Calculated properties

Calculations on SiH₄ on CH₃-passivated amorphous SiO₂ with 4.1 Si-bound CH₃ groups per square nanometre (adsorbed without dissociation, 0.69/nm²) with CCSD(T)-corrected RPA+rSE//r²SCAN+rVV10 (remark: not checked against measurements; one small patch, and a learned potential made the glass) yield an energy of adsorption, negative when adsorption is favorable of -0.26 eV.
With r²SCAN+rVV10//rev-vdW-DF2, we obtain for CH₃CHCH₂* on Si-terminated t-WSi₂(112) (remark: the same calculation in rev-vdW-DF2 missed its lab check) an Ead (negative = bound) of -1.54 eV and a formation energy ΔEf with respect to gaseous CH₄ and H₂ of 1.63 eV.
With RPBE//rev-vdW-DF2, we obtain for CH₃NH₂/MoSi₂(110) (tetragonal phase, Mo/Si-terminated) (remark: the same calculation in rev-vdW-DF2 missed its lab check) an Ead (negative = bound) of -0.69 eV and a formation energy referenced to gas-phase CH₄, NH₃ and H₂ of 0.47 eV.
With r²SCAN+rVV10, we obtain for atomic O on bare m-ZrO₂ (001) (areal density of adsorbates: 0.93 nm⁻²) (remark: not checked against measurements; the surface is metastable, as it has a lower form) an energy of adsorption, negative when adsorption is favorable of -3.00 eV and an adsorption energy referenced to half a gas-phase O₂ molecule of -0.17 eV.
Calculations on atomic F adsorbed on hydroxylated wurtzite ZnO(10-10), with 3.0 terminal OH, 3.0 bridging OH and 3.0 H2O per nm² (areal density of adsorbates: 0.75 nm⁻²) with rev-vdW-DF2//r²SCAN+rVV10 (remark: not checked against measurements; a self-trapped state could be lower; the gap nearly closes, so it's sensitive to the cell and method) yield an energy of adsorption, negative when adsorption is favorable of -2.23 eV and an adsorption energy referenced to half a gas-phase F₂ molecule of -1.06 eV.
With r²SCAN+rVV10, we obtain for ethanol adsorbed on clean Pd(111) (adsorbed without dissociation, 0.95/nm²) (remark: this method missed its lab check) an energy of adsorption, negative when adsorption is favorable of -0.84 eV.
Calculations on NEtMe2 adsorbed on hydroxylated α-Al2O3(0001), with 15.3 bridging OH per nm² (adsorbed without dissociation, 0.73/nm²) with rev-vdW-DF2//r²SCAN+rVV10 (remark: not checked against measurements) yield an energy of adsorption, negative when adsorption is favorable of -0.66 eV.
With ωB97M-V//r²SCAN+rVV10, we obtain for thiophene adsorbed on Si(100)-(2×1), with one OH and one H on each dimer, and every OH on the same side of the row (adsorbed without dissociation, 0.85/nm²) (remark: not checked against measurements) an energy of adsorption, negative when adsorption is favorable of -0.49 eV.
With optB88-vdW//rev-vdW-DF2, we obtain for H₂ on the Al-terminated (100) surface of RuAl (remark: the same calculation in rev-vdW-DF2 missed its lab check) an Ead (negative = bound) of -0.06 eV.
Calculations on ClF₃ on hydroxylated monoclinic HfO₂(-111) with 2.3 terminal and 2.3 bridging OH per nm² (adsorbed without dissociation, 0.76/nm²) with rev-vdW-DF2//r²SCAN+rVV10 (remark: not checked against measurements; partly dissociated, with a bond stretched by over 18%; at best metastable, as a reacted form is lower in r2SCAN+rVV10) yield an energy of adsorption, negative when adsorption is favorable of -1.88 eV.
Calculations on N₂H₄ adsorbed on the Ru(0001) surface with 1.9 preadsorbed acetylacetonate ligands per nm² (1.59 nm² cell, acac: acetylacetonate) with rev-vdW-DF2 (remark: this method missed its lab check on clean surfaces) yield an Ead (negative = bound) of -2.28 eV.
Calculations on pyridine adsorbed on hydroxylated anatase TiO2(001), with 4.7 terminal OH per nm² (adsorbed without dissociation, 0.78/nm²) with RPA@PBEsol//r²SCAN+rVV10 (remark: not checked against measurements; the real surface's reconstruction is left out) yield an energy of adsorption, negative when adsorption is favorable of -0.95 eV.
Calculations on PH₃ on Ge(100)-(2×1) with each dimer atom capped by a single H (adsorbed without dissociation, 0.78/nm²) with rev-vdW-DF2//r²SCAN+rVV10 (remark: not checked against measurements) yield an energy of adsorption, negative when adsorption is favorable of -0.21 eV.
Calculations on SiH₃CH₃ on the Si-terminated (10-12) surface of NbSi₂ with rev-vdW-DF2 (remark: this method missed its lab check) yield an Ead (negative = bound) of -0.85 eV and a formation energy referenced to gas-phase CH₄, SiH₄ and H₂ of -0.61 eV.
With optB88-vdW//rev-vdW-DF2, we obtain for CoH(PF3)4 adsorbed on Al/Co-terminated CoAl(110) precovered with 1.9 PF3 per nm² (1.6 nm² cell) (remark: the same calculation in rev-vdW-DF2 missed its lab check on clean surfaces) an Ead (negative = bound) of -0.95 eV and a weakening of adsorption relative to the clean surface (positive if weaker) of -0.22 eV.
Calculations on Ni(acac)2 adsorbed on Ni/Si-terminated NiSi(111) precovered with 1.3 acac per nm² (1.54 nm² cell, acac: acetylacetonate) with r²SCAN+rVV10//rev-vdW-DF2 (remark: the same calculation in rev-vdW-DF2 missed its lab check on clean surfaces) yield an Ead (negative = bound) of -1.95 eV.
With rev-vdW-DF2, we obtain for CH₃CH₂OH* on Ni(111) (remark: this method missed its lab check) an Ead (negative = bound) of -0.65 eV and a formation energy referenced to gas-phase CH₄, H₂O and H₂ of 1.01 eV.
Calculations on N₂ on an AlN(0001) slab with NH₂ on three out of four top Al atoms and NH₃ on the others (adsorbed without dissociation, 1.00/nm²) with HSE06-D3//r²SCAN+rVV10 (remark: not checked against measurements; the slab has an unscreened polarization field) yield an energy of adsorption, negative when adsorption is favorable of -0.11 eV.
Calculations on 1,2,4-triazole adsorbed on β-Si3N4(0001) with 6.0 NH2 and 6.0 NH per nm² (adsorbed without dissociation, 0.67/nm²) with r²SCAN+rVV10 (remark: not checked against measurements) yield an energy of adsorption, negative when adsorption is favorable of -0.70 eV.
With rev-vdW-DF2, we obtain for Al(CH3CH(CH3)O)(N(CH3)2)2 adsorbed on Al-terminated γ-TiAl(110) (remark: this method missed its lab check) an Ead (negative = bound) of -3.11 eV and a formation energy E_f with respect to solid aluminum and gaseous CH₄, H₂O, NH₃ and H₂ of 1.57 eV.
Calculations on Si-terminated PtSi(011) slab (axes b < a < c) carrying adsorbed CH₃CCH with optB88-vdW//rev-vdW-DF2 (remark: the same calculation in rev-vdW-DF2 missed its lab check) yield an Ead (negative = bound) of -2.22 eV and a formation energy ΔEf with respect to gaseous CH₄ and H₂ of 2.55 eV.
Calculations on benzotriazole adsorbed on bare Cu2O(111) (adsorbed without dissociation, 0.81/nm²) with RPBE-D3//r²SCAN+rVV10 yield an energy of adsorption, negative when adsorption is favorable of -1.80 eV.
Calculations on SiH2(NEt2)2 adsorbed on hydroxylated bixbyite Y2O3(111), with 3.1 bridging OH per nm² (adsorbed without dissociation, 0.52/nm²) with r²SCAN+rVV10 (remark: not checked against measurements) yield an energy of adsorption, negative when adsorption is favorable of -2.08 eV.
With vdW-DF2, we obtain for Hf(OEt)4 adsorbed on TiN(111), with a full layer of NH in the places of the next N (adsorbed without dissociation, 0.68/nm²) (remark: not checked against measurements; an idealized termination; counts from the monomer, though the vapour can be largely dimers) an energy of adsorption, negative when adsorption is favorable of -0.51 eV.
With ωB97M-V//r²SCAN+rVV10, we obtain for AlMe2(OiPr) adsorbed on fluorinated β-Ga2O3(010), with 2.9 terminal F and 8.7 bridging F per nm² (adsorbed without dissociation, 0.73/nm²) (remark: not checked against measurements; counts from the monomer, though the vapour can be largely dimers; the surface is metastable, as it has a lower form; at best metastable, as a reacted form is lower in r2SCAN+rVV10; a bond of the surface opens) an energy of adsorption, negative when adsorption is favorable of -3.30 eV.
With r²SCAN+rVV10, we obtain for OH adsorbed on bare Co(0001) (coverage 1.19 per nm², intact) (remark: this method missed its lab check) an energy of adsorption, negative when adsorption is favorable of -3.78 eV.
Calculations on CH₃ adsorbed on (110)-oriented molybdenum after prior adsorption of 2.3 C₅H₅ groups per nm² (1.75 nm² surface supercell) with r²SCAN+rVV10//rev-vdW-DF2 (remark: the same calculation in rev-vdW-DF2 missed its lab check on clean surfaces) yield an Ead (negative = bound) of -2.59 eV.
With ωB97M-V//r²SCAN+rVV10, we obtain for MeOH adsorbed on GaN(0001), with NH2 on three in four of the top Ga atoms and NH3 on the rest (adsorbed without dissociation, 0.95/nm²) (remark: not checked against measurements; the slab has an unscreened polarization field) an energy of adsorption, negative when adsorption is favorable of -0.40 eV.
Calculations on SiCl₄/C54-TiSi₂(111) (Si-terminated, Si precoverage 8.8 nm⁻²) (1.36 nm² surface supercell) with RPBE//rev-vdW-DF2 (remark: the same calculation in rev-vdW-DF2 missed its lab check on clean surfaces) yield an Ead (negative = bound) of 0.24 eV and a weakening of adsorption relative to the clean surface (positive if weaker) of 0.03 eV.
With r²SCAN+rVV10//rev-vdW-DF2, we obtain for Rh(acac)3 adsorbed on Rh(111) precovered with 5.1 H per nm² (1.57 nm² cell, acac: acetylacetonate) (remark: the same calculation in rev-vdW-DF2 missed its lab check on clean surfaces; the slab's lower magnetic state isn't used) an Ead (negative = bound) of -3.19 eV and a weakening of adsorption relative to the clean surface (positive if weaker) of 0.08 eV.
With optB88-vdW//rev-vdW-DF2, we obtain for the AlHI₂ adsorbate on the Al/Rh-terminated RhAl(110) facet (remark: the same calculation in rev-vdW-DF2 missed its lab check; a bond is so stretched that an adsorbate may be little more than its pieces; some starts fell apart, so it may be short-lived) an Ead (negative = bound) of -2.94 eV and a ΔEf (vs. Al(s), HI(g), H₂(g)) of -4.58 eV.
Calculations on cyclo[C(CH₂)CHCHCHCH] on Ni-terminated δ-Ni₂Si(100) (axes b < a < c) with RPBE//rev-vdW-DF2 (remark: the same calculation in rev-vdW-DF2 missed its lab check) yield an Ead (negative = bound) of -1.33 eV and a formation energy ΔEf with respect to gaseous CH₄ and H₂ of 7.11 eV.